Calculated properties

Formula  Symmetry  System  lab value  Functional  Remark  Result
Ag2Cu7  Immm  -  -  EAM (force field)  without LO-TO splitting  highest Γ-point phonon frequency 259 1/cm
phi-AgIn2(100) slab  I4/mcm  13.6 Å thin film  bulk AgIn2 (C16, I4/mcm): band gap = 0 eV (a metal, no gap)  vdW-DF-cx  -  calculated energy gap 0.00 eV
Y8Ge5S  I-4  As substituting for Ge (site 2 of 2), 1 in 10  -  HSE06  -  substitutional energy -1.03 eV
ordered VNi4Al0.5Ga0.5  P-1  -  -  optB88-vdW  doubtful: it includes the strain energy of another functional's geometry  formation energy per atom -0.29 eV/atom
Ir5Pt  Cmmm  -  -  MACE-MPA-0 (machine-learned potential)  without LO-TO splitting  highest Γ-point phonon frequency 173 1/cm
ordered La3AsSe0.5S1.5  C2/m  -  -  PBEsol  -  density of states within about 0.4 eV of the Fermi energy 0.458 states/eV per atom
AgPbI3  Cmc21  sheet, 2 layers  -  LDA  -  harmonic mean of the directional hole effective masses 1.253 m₀
Ta2CrCo3  R-3m  Fe substituting for Co, 1 in 12  -  HSE06  -  density of states within about 0.4 eV of the Fermi energy 0.540 states/eV per atom
MnNi3  I4/mmm  -  -  r²SCAN  not the ground state; doubtful: it includes the strain energy of another functional's geometry  formation energy per atom -0.13 eV/atom
In2GaTe3(110) slab  I4/mmm  9.1 Å thin film  -  r²SCAN  -  average nearest-neighbor distance 2.995 angstrom; film thickness (nucleus to nucleus) 6.503 angstrom; minimum distance between any two atoms 2.874 angstrom
Hf2Rh2In(100) slab  P4/mbm  11.3 Å thin film  -  PBEsol  doubtful  density of states within about 0.2 eV of the Fermi energy 0.500 states/eV per atom
Y5PtAu4  P4/mmm  (101) surface, 6.9 Å film  -  HSE12s  -  density of states within about 0.2 eV of the Fermi energy 0.532 states/eV per atom
La6Co2N(110) slab  C2/m  7.5 Å thin film  -  HSE06  doubtful: it includes the strain energy of another functional's geometry  γ_surf 0.58 J/m2
CsK2I3  P-3m1  -  -  MACE-MPA-0 (machine-learned potential)  -  average volume per atom 50.1 Å³/atom
HfMo2N3  P6_322  -  -  OFR2  -  density of states within about 0.4 eV of the Fermi energy 0.412 states/eV per atom
ordered Zr1.75Ti0.25Co  Imma  dopants far apart  -  LDA  -  density of states within about 0.4 eV of the Fermi energy 1.187 states/eV per atom
Ru2PdNiSi4  Pm  -  -  HSE12  -  average volume per atom 13.2 Å³/atom
Pd2Si  P31m  -  -  r²SCAN+rVV10  -  density of states within about 0.4 eV of the Fermi energy 0.198 states/eV per atom
HfZr5NbN7  R3m  neutral Hf-on-Zr antisite (site 1 of 5), 42-atom cell, from the pure elements  -  r²SCAN+SOC  doubtful: it includes the strain energy of another functional's geometry  E_form 0.11 eV
Rh6CoPt2(100) slab  C2/m  10.8 Å thin film  -  PBEsol  -  density of states within about 0.2 eV of the Fermi energy 1.617 states/eV per atom; spin polarisation near the Fermi level -2.81 %; largest single-site spin moment (m_max) 1.854 μ_B
Ca3La2(11-20) slab  R-3m  5.6 Å thin film  -  PBEsol  -  density of states within about 0.2 eV of the Fermi energy 1.641 states/eV per atom
KTlSe2  I4/mcm  (100) surface, 12.0 Å film  -  HSE06  -  calculated lowest direct bandgap 2.222 eV
SrPSe3  P21/c  (100) surface, 11.5 Å film  -  HSE06  -  calculated lowest direct bandgap 3.015 eV
ZrTiNbN3(010) slab  C2/c  14.0 Å thin film  -  r²SCAN+D3(BJ)+SOC  -  density of states within about 0.2 eV of the Fermi energy 0.399 states/eV per atom
ReGe11N12O6  P1  -  -  HSE06  -  calculated largest gap near E_F 2.141 eV; calculated HOMO-LUMO energy gap ΔE_HL 1.760 eV; largest single-site spin moment (m_max) 0.455 μ_B
VPd(110) slab  Pnma  7.9 Å thin film  -  PBEsol  -  work function φ 4.36 eV
ordered Ni2Ge0.5Si0.5  P4mm  -  -  r²SCAN  -  a 3.445 angstrom; unit cell dimension c 5.902 angstrom
MgTiCu4In2  P4/mmm  -  -  TM  -  density of states within about 0.4 eV of the Fermi energy 0.356 states/eV per atom
GaAl5Sb6  Pmm2  Zn substitutional on Al (ZnAl) (site 2 of 3), substituted fraction x = 1/10  -  PBEsol  -  calculated largest gap near E_F 0.766 eV; calculated HOMO-LUMO energy gap ΔE_HL 0.000 eV
Rb3CrO8  I-42m  -  -  PBEsol+DMFT  -  maximum dynamically screened moment of a d shell in the paramagnetic state 1.111 μ_B; largest instantaneous d-shell magnetic moment 1.836 μ_B
Bi3InSe6  Cm  Si substitutional on Bi (SiBi) (site 1 of 3), substituted fraction x = 1/9  -  r²SCAN+D3(BJ)  -  M_tot per cell 1 μ_B; largest single-site spin moment (m_max) 0.267 μ_B
CuZnGaSe3  Cm  -  -  PET-MAD-S 1.6+D3(BJ) (machine-learned potential)  -  average volume per atom 21.8 Å³/atom